Simulation summary

| Crystal | Space group | System | Theory | Remark | Result |
|---|---|---|---|---|---|
| HfZrGeSiO8 | I-4 | +2.25% uniaxial strain along [100], other dimensions held | GGA-PBE | doubtful | strain energy Es 5.901 meV atom⁻¹ |
| Fe3GaZr2 | P6_3/mmc | - | SevenNet-l3i5 (machine-learned potential) | - | mean atomic volume 15.0 Å³/atom |
| MnO4Se | Cmcm | antiferromagnetic order between adjacent (001) planes | WC | - | computed energy band gap 0.96 eV |
| Ga2PSb | R3m | - | GGA-PBEsol | - | mean atomic volume 24.2 Å³/atom |